[rev-vdW-DF2] clean Si(111)-2×2 with adatoms, band of the rock of CH3 bonded to Si (mixed with the wag of SiH2 bonded to C and Si; 2 modes per cell) at the reacting site after the step SiH3CH3(g) → SiH2CH3* + H* (at an adatom and the nearest rest atom (bare Si and bare Si)), 1.5 nm² supercell (remark: the product may have lower forms): intensity-weighted mean harmonic frequency = 847 1/cm
[rev-vdW-DF2] α-cristobalite SiO2(101) with 4.9 single silanols per nm², band of the bend of OH bonded to Si (mixed with the Si-O stretch of OH bonded to Si; the higher in wavenumber of 2 such; 4 modes per cell) at the reacting site after the step Hf-O-H* + HfCl4 → Hf-O-HfCl3* + HCl (earlier: HfCl4 binds at O-H and loses Cl as HCl, then H2O replaces the grafted group's Cl with OH, releasing HCl (three times)), 1.6 nm² cell (remark: such values missed their lab check in r2SCAN+rVV10; the product may have lower forms): intensity-weighted mean harmonic frequency = 902 1/cm